Q: What does r2SCAN+D4 give for K7NaS4 in P-43m (remark: doubtful: it includes the strain energy of another functional's geometry)?
A: The ΔE_mix vs. Fm3̄m Na₂S and Fm3̄m K₂S is 22.24 meV per atom.